DFT results

| Formula | Symmetry | System | Method | Remark | Result |
|---|---|---|---|---|---|
| Mg2Rh3Si | Cmmm | - | HLE17 | - | D(E) averaged from about 0.4 eV below to about 0.4 eV above E_F 0.240 states/eV per atom |
| AlCo3Sc2 | R-3m | Si_Al center, 1 out of 4 | AM05+SOC | - | D(E) averaged from about 0.4 eV below to about 0.4 eV above E_F 1.193 states/eV per atom |
| InSbSn | P3m1 | - | DFT (PBEsol) | doubtful | D(E) averaged from about 0.4 eV below to about 0.4 eV above E_F 0.492 states/eV per atom |
| Co4PSi3Y2 | P4mm | Al_Co center (next to 4 Si), 1 out of 16 | DFT (PBEsol) | - | D(E) averaged from about 0.4 eV below to about 0.4 eV above E_F 0.639 states/eV per atom; spin polarization near E_F 6.72 %; cell spin magnetic moment 2.23 μB; largest single-site spin moment (m_max) 0.325 μB |
| CaPd2Ga3 | P6/mmm | neutral Ca interstitial, 36-atom cell | r2SCAN meta-GGA | - | D(E) averaged from about 0.4 eV below to about 0.4 eV above E_F 0.398 states/eV per atom |
| Fe3Al | Fm-3m | Ru substituting for Fe (next to 8 Fe), 1 in 24 | r2SCAN meta-GGA | - | D(E) averaged from about 0.4 eV below to about 0.4 eV above E_F 0.764 states/eV per atom; spin polarization near E_F -55.26 %; cell spin magnetic moment 58.98 μB; largest single-site spin moment (m_max) 2.705 μB |
| luzonite AsCu3S4 | - | Bi_S center, 1 out of 16 | HSE06 hybrid DFT | - | D(E) averaged from about 0.4 eV below to about 0.4 eV above E_F 0.147 states/eV per atom |
| MnSn2 | I4/mcm | Ir substituting for Sn, 1 in 16 | DFT (PBEsol) | - | D(E) averaged from about 0.4 eV below to about 0.4 eV above E_F 0.671 states/eV per atom; spin polarization near E_F -24.79 %; cell spin magnetic moment 17.8 μB; largest single-site spin moment (m_max) 2.387 μB |
| As2Nb3P2Ta | C2 | S_As center (site 2 of 2), 1 out of 8 | r2SCAN meta-GGA | - | D(E) averaged from about 0.4 eV below to about 0.4 eV above E_F 0.258 states/eV per atom |
| BMgRh3 | C2 | Cu_Mg center, 1 out of 6 | HSE06 hybrid DFT | - | D(E) averaged from about 0.4 eV below to about 0.4 eV above E_F 0.512 states/eV per atom |
| FeK2O6Ti | P4mm | Pb_Ti center, 1 out of 4 | r2SCAN+rVV10 | - | D(E) averaged from about 0.4 eV below to about 0.4 eV above E_F 0.140 states/eV per atom; spin polarization near E_F 20.44 %; cell spin magnetic moment 9.363 μB; largest single-site spin moment (m_max) 2.139 μB |
| MnFe4B2P | Fmmm | - | HSE06 hybrid DFT | - | D(E) averaged from about 0.4 eV below to about 0.4 eV above E_F 0.290 states/eV per atom; spin polarization near E_F -27.96 %; largest single-site spin moment (m_max) 3.041 μB |
| Ca2Pd3Si | R-3m | neutral V_Pd center, calculated in a cell of 24 atoms | DFT (PBEsol) | - | D(E) averaged from about 0.4 eV below to about 0.4 eV above E_F 0.375 states/eV per atom |
| TaCoAl5 | P4/mmm | Pd substituting for Co, 1 in 4 | SG4 | - | D(E) averaged from about 0.4 eV below to about 0.4 eV above E_F 0.496 states/eV per atom |
| MgGa | P-6m2 | Ge substituting for Ga, 1 in 18 | HSE06 hybrid DFT | doubtful | D(E) averaged from about 0.4 eV below to about 0.4 eV above E_F 0.308 states/eV per atom |
| Cl6Cs2CuPd | I4/mmm | neutral Cs_i center, calculated in a cell of 30 atoms | DFT-LDA | - | D(E) averaged from about 0.4 eV below to about 0.4 eV above E_F 0.236 states/eV per atom |
| HfIrRhSn | I-4m2 | Fe substituting for Ir, 20% Fe | HSE06 hybrid DFT | doubtful: the average over energy may be far from the value at the Fermi level itself, and can even change the other way | D(E) averaged from about 0.4 eV below to about 0.4 eV above E_F 0.173 states/eV per atom |
| AlCaSi | I4_1md | Ge_Si center, 1 out of 10 | HSE12 | - | D(E) averaged from about 0.4 eV below to about 0.4 eV above E_F 0.258 states/eV per atom |
| MoSe8TaW2 | P-6m2 | - | optB88-vdW | - | D(E) averaged from about 0.4 eV below to about 0.4 eV above E_F 0.216 states/eV per atom |
| Al5Ru6W | Cmmm | - | optB88-vdW | - | D(E) averaged from about 0.4 eV below to about 0.4 eV above E_F 0.541 states/eV per atom |
| Rh3Ga2Al2 | R-3m | Sn substituting for Al, 1 in 8 | HSE06 hybrid DFT | - | D(E) averaged from about 0.4 eV below to about 0.4 eV above E_F 0.330 states/eV per atom |
| C3Nb2Ta3Ti | P3m1 | W_Ta center (site 1 of 3), 1 out of 12 | HSE12 | - | D(E) averaged from about 0.4 eV below to about 0.4 eV above E_F 0.268 states/eV per atom |
| Al3Cu2RhSc2Zr | Amm2 | - | vdW-DF3-opt1 | - | D(E) averaged from about 0.4 eV below to about 0.4 eV above E_F 0.695 states/eV per atom |
| GaPtRh2Sc4 | R-3m | - | SG4 | - | D(E) averaged from about 0.4 eV below to about 0.4 eV above E_F 0.562 states/eV per atom |